Simulation summary

gas-phase reaction SiCl(CH3)3 + Si(OSiH3)3 → Si(CH3)3 + SiCl(OSiH3)3, second reactant: a molecular model of an E′ centre, which is a threefold Si with an unpaired electron; surface modeled: silica
functional: transition-state theory with Eckart tunneling on ωB97M-V//ωB97X-D3(BJ)
remark: not checked against measurements
log10(k∞/cm³ molecule⁻¹ s⁻¹) at 100 °C: -25.6
log10(k∞/cm³ molecule⁻¹ s⁻¹) at 200 °C: -23.6
log10(k∞/cm³ molecule⁻¹ s⁻¹) at 300 °C: -22.3
log10(k∞/cm³ molecule⁻¹ s⁻¹) at 400 °C: -21.3

gas-phase abstraction Al(CH3CH(CH3)O)(CH3)2 + OH → Al(CH3CH(CH3)O)(CH2)(CH3) + H2O
functional: transition-state theory with Eckart tunneling on r²SCAN-D4//ωB97X-D3(BJ)
remark: in ωB97M-V at 300 °C it's limited by collisions, so only an upper bound; overstated, as the saddle lies below the reactants; the pair may be trapped as a complex
log10(k∞/cm³ molecule⁻¹ s⁻¹) at 100 °C: -9.2
log10(k∞/cm³ molecule⁻¹ s⁻¹) at 200 °C: -9.2
log10(k∞/cm³ molecule⁻¹ s⁻¹) at 300 °C: -9.1
log10(k∞/cm³ molecule⁻¹ s⁻¹) at 400 °C: -9.1

the gas-phase protolysis In(CH3)3 + HI → In(CH3)2I + CH4
functional: transition-state theory with Eckart tunneling on CCSD(T)//ωB97X-D3(BJ)
remark: the same calculation in ωB97M-V missed its lab check on rates; its basis overbinds saddles with such heavy atoms, so the barrier is probably too low
log10(k∞/cm³ molecule⁻¹ s⁻¹) at 100 °C: -14.8
log10(k∞/cm³ molecule⁻¹ s⁻¹) at 200 °C: -14.5
log10(k∞/cm³ molecule⁻¹ s⁻¹) at 300 °C: -14.3
log10(k∞/cm³ molecule⁻¹ s⁻¹) at 400 °C: -14.2

gas-phase formation of AlClF2 and SiH2ClF from AlF3 and SiH2Cl2 via ligand exchange
functional: transition-state theory with Eckart tunneling on ωB97M-V//ωB97X-D3(BJ)
remark: not checked against measurements; overstated, as the saddle lies below the reactants
log10(k∞/cm³ molecule⁻¹ s⁻¹) at 100 °C: -12.1
log10(k∞/cm³ molecule⁻¹ s⁻¹) at 200 °C: -12.5
log10(k∞/cm³ molecule⁻¹ s⁻¹) at 300 °C: -12.8
log10(k∞/cm³ molecule⁻¹ s⁻¹) at 400 °C: -12.9

gas-phase formation of SiHCl2N(CH3)2 and SiH4 from SiH2Cl2 and SiH3N(CH3)2 via ligand exchange
functional: transition-state theory with Eckart tunneling on PW6B95-D3(BJ)//ωB97X-D3(BJ)
remark: not checked against measurements; part of the path wasn't followed, so the barrier may be higher
log10(k∞/cm³ molecule⁻¹ s⁻¹) at 100 °C: -25.5
log10(k∞/cm³ molecule⁻¹ s⁻¹) at 200 °C: -23.5
log10(k∞/cm³ molecule⁻¹ s⁻¹) at 300 °C: -22.1
log10(k∞/cm³ molecule⁻¹ s⁻¹) at 400 °C: -21.1

gas-phase reaction CH3CH2OH + cyclo[OSiH2OSiH2] → CH3CH2OSiH2OSiH2OH, second reactant: a molecular model of a siloxane ring of two Si; surface modeled: silica
functional: transition-state theory with Eckart tunneling on r²SCAN-D4//ωB97X-D3(BJ)
remark: not checked against measurements
log10(k∞/cm³ molecule⁻¹ s⁻¹) at 100 °C: -16.7
log10(k∞/cm³ molecule⁻¹ s⁻¹) at 200 °C: -16.3
log10(k∞/cm³ molecule⁻¹ s⁻¹) at 300 °C: -15.9
log10(k∞/cm³ molecule⁻¹ s⁻¹) at 400 °C: -15.7

gas-phase formation of MoH(O)F3 and Al(CH3)2F from MoOF4 and AlH(CH3)2 via ligand exchange
functional: transition-state theory with Eckart tunneling on r²SCAN-D4//ωB97X-D3(BJ) (ωB97X-V for some structures)
remark: not checked against measurements; in ωB97M-V at 300 °C it's limited by collisions, so only an upper bound; overstated, as the saddle lies below the reactants
log10(k∞/cm³ molecule⁻¹ s⁻¹) at 100 °C: -9.5
log10(k∞/cm³ molecule⁻¹ s⁻¹) at 200 °C: -9.4
log10(k∞/cm³ molecule⁻¹ s⁻¹) at 300 °C: -9.4
log10(k∞/cm³ molecule⁻¹ s⁻¹) at 400 °C: -9.4

gas-phase formation of SiHBr3 and Al(CH3)2Br from SiBr4 and AlH(CH3)2 via ligand exchange
functional: transition-state theory with Eckart tunneling on r²SCAN-D4//ωB97X-D3(BJ)
remark: not checked against measurements; overstated, as the saddle lies below the reactants
log10(k∞/cm³ molecule⁻¹ s⁻¹) at 100 °C: -14.7
log10(k∞/cm³ molecule⁻¹ s⁻¹) at 200 °C: -14.7
log10(k∞/cm³ molecule⁻¹ s⁻¹) at 300 °C: -14.7
log10(k∞/cm³ molecule⁻¹ s⁻¹) at 400 °C: -14.6

insertion channel of the gas-phase GeH2 + GeH4 reaction leading to GeH3GeH3
functional: transition-state theory with Eckart tunneling on PBE0-D3(BJ)//ωB97X-D3(BJ)
remark: the same calculation in ωB97M-V missed its lab check on rates; part of the path wasn't followed, so the barrier may be higher; overstated, as the saddle lies below the reactants; may be far slower at low pressure
log10(k∞/cm³ molecule⁻¹ s⁻¹) at 100 °C: -9.4
log10(k∞/cm³ molecule⁻¹ s⁻¹) at 200 °C: -9.4
log10(k∞/cm³ molecule⁻¹ s⁻¹) at 300 °C: -9.4
log10(k∞/cm³ molecule⁻¹ s⁻¹) at 400 °C: -9.6

gas-phase protolysis Rh(cod)Cp + HI → Rh(cod)I + CpH, cod: 1,5-cyclooctadiene
functional: transition-state theory with Eckart tunneling on PBE0-D3(BJ)//ωB97X-D3(BJ)
remark: the same calculation in ωB97M-V missed its lab check on rates
log10(k∞/cm³ molecule⁻¹ s⁻¹) at 100 °C: -18.7
log10(k∞/cm³ molecule⁻¹ s⁻¹) at 200 °C: -17.7
log10(k∞/cm³ molecule⁻¹ s⁻¹) at 300 °C: -17.0
log10(k∞/cm³ molecule⁻¹ s⁻¹) at 400 °C: -16.5

the gas-phase addition MoO2I2 + HI → MoO(OH)I3
functional: transition-state theory with Eckart tunneling on PBE0-D3(BJ)//ωB97X-D3(BJ)
remark: not checked against measurements; part of the path wasn't followed, so the barrier may be higher; may be far slower at low pressure
log10(k∞/cm³ molecule⁻¹ s⁻¹) at 100 °C: -19.6
log10(k∞/cm³ molecule⁻¹ s⁻¹) at 200 °C: -18.4
log10(k∞/cm³ molecule⁻¹ s⁻¹) at 300 °C: -17.6
log10(k∞/cm³ molecule⁻¹ s⁻¹) at 400 °C: -17.0

gas-phase reaction Ru(C2H5)Cp(CO) + Si(OH)2(OSiH3)2 → RuH(OSi(OH)(OSiH3)2)(C2H5)Cp(CO), second reactant: a molecular model of a geminal silanol; surface modeled: silica
functional: transition-state theory with Eckart tunneling on PBE0-D3(BJ)//ωB97X-D3(BJ)
remark: not checked against measurements
log10(k∞/cm³ molecule⁻¹ s⁻¹) at 100 °C: -26.0
log10(k∞/cm³ molecule⁻¹ s⁻¹) at 200 °C: -24.2
log10(k∞/cm³ molecule⁻¹ s⁻¹) at 300 °C: -23.0
log10(k∞/cm³ molecule⁻¹ s⁻¹) at 400 °C: -22.1

gas-phase protolysis Pt(acac)2 + HCl → Pt(acac)Cl + Hacac, Hacac: acetylacetone (enol), acac: acetylacetonate
functional: transition-state theory with Eckart tunneling on PBE0-D3(BJ)//ωB97X-D3(BJ)
remark: the same calculation in ωB97M-V missed its lab check on rates
log10(k∞/cm³ molecule⁻¹ s⁻¹) at 100 °C: -27.5
log10(k∞/cm³ molecule⁻¹ s⁻¹) at 200 °C: -24.4
log10(k∞/cm³ molecule⁻¹ s⁻¹) at 300 °C: -22.4
log10(k∞/cm³ molecule⁻¹ s⁻¹) at 400 °C: -20.9

gas-phase reaction HfCl4 + SiH3OH → Hf(OSiH3)Cl3 + HCl, second reactant: a molecular model of a lone silanol, in its smallest model; surface modeled: silica
functional: transition-state theory with Eckart tunneling on ωB97M-V//ωB97X-D3(BJ)
remark: not checked against measurements
log10(k∞/cm³ molecule⁻¹ s⁻¹) at 100 °C: -13.7
log10(k∞/cm³ molecule⁻¹ s⁻¹) at 200 °C: -13.8
log10(k∞/cm³ molecule⁻¹ s⁻¹) at 300 °C: -13.8
log10(k∞/cm³ molecule⁻¹ s⁻¹) at 400 °C: -13.9

insertion channel of the gas-phase SiH2 + MoO2Br2 reaction leading to MoO2(SiH2Br)Br
functional: transition-state theory with Eckart tunneling on ωB97M-V//ωB97X-D3(BJ)
remark: this method missed its lab check on rates; in ωB97M-V at 300 °C it's limited by collisions, so only an upper bound; overstated, as the saddle lies below the reactants; may be far slower at low pressure
log10(k∞/cm³ molecule⁻¹ s⁻¹) at 100 °C: -9.4
log10(k∞/cm³ molecule⁻¹ s⁻¹) at 200 °C: -9.3
log10(k∞/cm³ molecule⁻¹ s⁻¹) at 300 °C: -9.3
log10(k∞/cm³ molecule⁻¹ s⁻¹) at 400 °C: -9.2

gas-phase reaction Al(CH3)3 + cyclo[OSiH2OSiH2OSiH2] → Al(OSiH2OSiH2OSiH2CH3)(CH3)2, second reactant: a molecular model of a siloxane ring of three Si; surface modeled: silica
functional: transition-state theory with Eckart tunneling on PBE0-D3(BJ)//ωB97X-D3(BJ)
remark: not checked against measurements
log10(k∞/cm³ molecule⁻¹ s⁻¹) at 100 °C: -17.8
log10(k∞/cm³ molecule⁻¹ s⁻¹) at 200 °C: -17.1
log10(k∞/cm³ molecule⁻¹ s⁻¹) at 300 °C: -16.7
log10(k∞/cm³ molecule⁻¹ s⁻¹) at 400 °C: -16.3